With ωB97M-V/SMD//B3LYP-D4, we obtain for the third transition state in the aqueous cleavage of the Si-C bond of SiF3-CH=CH2 (a cluster model of a low-k film, as made or after a plasma) by OH⁻ (3 further explicit waters, etchant at 1 mol/L, associative path; at this point: Si-C breaks and H transfer) a Si-C Wiberg bond order (bond to the leaving group) of 0.36, an intrinsic atomic orbital charge on the central Si of 1.92 e and an intrinsic atomic orbital charge on the leaving C of -0.57 e.